First-principles data

| Formula | Space group | System | experiment | Theory | Theoretical Eg [eV] |
|---|---|---|---|---|---|
| (110) Au2GaSb surface | #122 | 6.4 Å thick film | - | HSE | 0.0 |
| Au2GaSn2 | Cmc21 | (010) surface, 13.0 Å film | - | vdW-DF-cx | 0.0 |
| Pb6Se5 | C2/m | (010) surface, 12.6 Å film | - | HISS | 0.5 |
| (100) Pb2AuI7 surface | #2 | 12.9 Å thick film | - | GGA-PBEsol | 0.9 |
| (010) Sr2ZnGeN surface | #11 | 3.8 Å thick film | - | HISS | 1.0 |
| V2TiMoO8 | Cmm2 | (010) surface, 9.9 Å film | - | HSE | 0.0 |
| (11-20) B5P2AsSb2 surface | #160 | 5.2 Å thick film | - | HSE | 0.0 |
| CuGe3As4 | Pmn21 | - | - | LDA | 0.0 |
| Pb3ZnSTe3 | #38 | - | - | HSEsol | 1.1 |
| Y4AgAl3 | - | (110)-oriented slab, with a thickness of about 10 Å | - | HSE | 0.0 |
| (10-10) Ni2InGa2 surface | #164 | 11.0 Å thick film | - | WC | 0.0 |
| CdTe | C2 | - | CdTe (phase not stated): band gap = 1.5 eV (unstressed) | HSE | 1.0 |
| Ca2Sn2AsP | - | (110)-oriented slab, with a thickness of about 12 Å | - | GGA-PBEsol | 0.0 |
| MgBeSi2As2P2 | #5 | - | - | HSE03 | 1.5 |
| (101) iridium dioxide surface | #136 | 7.7 Å thick film | bulk IrO2 (rutile, P42/mnm): band gap = 0 eV (metallic, no gap) | GGA-PBEsol | 0.0 |
| (11-20) In4NP3 surface | #156 | 10.0 Å thick film | - | HSE | 1.2 |